{"compound": "(0001)-oriented beta-Si3N4 with surface concentrations of 6.0 NH2/nm2 and 6.0 NH/nm2", "system": "reaction N-Ta(NMe2)4* + NH3 + NH3 → N-Ta(NH2)(NMe2)3* + HNMe2 + NH3 (co-reactant's ligand exchange; following N-H* + Ta(NMe2)5 → N-Ta(NMe2)4* + HNMe2; the grafted Ta is bonded to one NH of the surface), slab area 1.50 nm² per cell", "method": "r²SCAN+rVV10", "new Ta-N bond length in the product [Å]": 2.02}